Computed values

DFT-r2SCAN predicts that monoclinic Fe3ZnSb8 (P2/m) has a density of electronic states g(E) within roughly 0.4 eV on either side of the Fermi level of 0.463 states/eV per atom, a spin polarization around the Fermi energy of -29.53 % and a highest spin moment of any atom of 1.648 μ_B.
MS2 predicts that a (010) slab of orthorhombic TlSbO4 (Cmmm) (10.8 Å slab) has a computed lowest direct band-gap energy E_dir of 0.634 eV.